{"compound": "MoOBr3(ads) → MoOBr2(ads) + Br(ads) on Mo(110) at a C precoverage of 8.9 nm⁻²", "system": "1.12 nm² cell", "method": "rev-vdW-DF2", "remark": "the layer has a lower arrangement that the search missed; the surface itself rearranges; may include a further rebuilding of the surface", "d_TS(Mo-Br), breaking bond [Å]": 3.15, "modulus of the imaginary harmonic frequency of the transition structure on a rigid slab [cm-1]": 44, "net charge on the adsorbate at the saddle point (Bader partitioning) [e]": -1.77, "zero-point energy contribution to the forward activation barrier [eV]": -0.01}
{"compound": "Br loss from MoO2Br2* to give MoO2Br* and Br* on the Si-terminated (10-11) facet of hexagonal-phase MoSi2", "method": "rev-vdW-DF2", "d_TS(Mo-Br), breaking bond [Å]": 3.50, "modulus of the imaginary harmonic frequency of the transition structure on a rigid slab [cm-1]": 18, "net charge on the adsorbate at the saddle point (Bader partitioning) [e]": -2.24, "zero-point energy contribution to the forward activation barrier [eV]": -0.01}